{"formula": "Sr3GaO", "sg": "#221", "xc": "MACE-MPA-0 (machine-learned potential)", "average volume per atom [Å³/atom]": 27.1}
{"formula": "Cs2BaSrTe2F2", "sg": "#99", "xc": "LDA", "average volume per atom [Å³/atom]": 30.0}